## CoNiAl5 (Cm)
EAM (force field) results
Voigt–Reuss–Hill shear modulus: 36.79 GPa
modulus of elasticity (Hill average): 96.78 GPa
Hill-averaged Poisson ratio: 0.316
longitudinal sound velocity v_l (polycrystalline): 5.854 km s⁻¹
S-wave velocity of the polycrystalline material: 3.040 km s⁻¹
Debye temperature derived from elastic moduli: 410.3 K

## SrMgGaGe2 (I-4m2)
PET-MAD-S 1.6 (machine-learned potential) results
Voigt–Reuss–Hill shear modulus: 22.97 GPa
modulus of elasticity (Hill average): 59.84 GPa
elastic constant C11: 90.98 GPa
elastic constant C12: 21.38 GPa
elastic constant C13: 35.28 GPa
elastic constant C33: 89.47 GPa